Simulation summary

Calculations on SrAs2O6 (space group P-31m) with r2SCAN meta-GGA yield a bulk modulus K of 126 GPa. With r2SCAN meta-GGA, we obtain for Cu3Au-type TiPt3 a bulk modulus K of 259 GPa.